DFT results

We ran r²SCAN on B_C at a 90° C-core Shockley partial on the (0001) basal plane of silicon carbide [#186] (4H polytype, Burgers vector 1/3⟨1-100⟩, line along ⟨11-20⟩, glide plane (0001), core structure: glide set, with the double-period reconstruction, one defect per 12.3 Å of line) (remark: this method missed its lab check in Si) and found that its binding energy to the dislocation (positive = attractive) at a Fermi level 0.48 eV above the VBM is 1.97 eV and its binding energy to the dislocation (positive = attractive) at a Fermi level 2.4 eV above the VBM is 1.29 eV.